First-principles data

We ran r²SCAN on monoclinic CaAu$_{3}$Sb (space group P2$_{1}$/c, no. 14) and found that its N_3d(E$_{F}$) of Ca in states/(eV·Ca atom) is 0.22, its N_5d(E$_{F}$) of Au in states/(eV·Au atom) is 0.079, its N_5s(E$_{F}$) of Sb in states/(eV·Sb atom) is 0.028 and its N_5p(E$_{F}$) of Sb in states/(eV·Sb atom) is 0.69. When orthorhombic La$_{2}$Co$_{2}$Rh$_{3}$B$_{4}$ (space group Fmmm, no. 69) is calculated with r²SCAN, the worst-axis ρ$_{0λ}$ is 45.8 ×10⁻¹⁶ Ω m².